HSE06 with spin–orbit coupling run on ordered Ba0.5Ca0.5Te2 (P4/nbm, #125), mobile holes (h⁺) finished: S at carrier concentration 1e+18 cm⁻³ and T = 300 K = 398 uV/K, S at carrier concentration 1e+19 cm⁻³ and T = 300 K = 208 uV/K, S at carrier concentration 1e+20 cm⁻³ and T = 300 K = 70 uV/K
r²SCAN run on luzonite Ga0.75Al0.25As, at 600 K finished: lattice thermal conductivity = 16 W/(m·K), isotopically pure κph = 16 W/(m·K), lattice thermal conductivity at a grain size of 100 nm = 7.7 W/(m·K), lattice thermal diffusivity αL = 8.8 mm²/s, CV = 1.78 MJ/(m³ K), anharmonic phonon linewidth as a percentage of phonon frequency (weighted by heat capacity) = 0.93